First-principles data

According to r2SCAN on HSE06 geometries, a vacant carbon site adjacent to a substitutional aluminum impurity at the silicon site in 4H-SiC (4H polytype, charge -2, spin 1/2, on the hexagonal site of Si and the quasi-cubic site of C, about Cs symmetry, nucleus: C with 4 Si at 1.85 to 1.90 Å, 1.9 Å from the atom with the most spin, mean of 2 alike) (remark: in a test radical the isotropic part was over 25% off the all-electron value) has an isotropic ¹³C hyperfine coupling constant of 7.10 MHz and a dipolar part of the ¹³C hyperfine interaction, (A∥ − A_iso)/2 of 1.63 MHz.
At the r2SCAN on HSE06 geometries level, interstitial N in C (space group Fd-3m) (charge 0, spin 1/2, about C2v symmetry, nucleus: C with 4 C at 1.56 to 1.60 Å, 2.54 Å from the atom with the most spin, mean of 2 alike) (remark: in a test radical the isotropic part was over 25% off the all-electron value) shows an isotropic ¹³C hyperfine coupling constant of 10.2 MHz and a dipolar part of the ¹³C hyperfine interaction, (A∥ − A_iso)/2 of 0.94 MHz.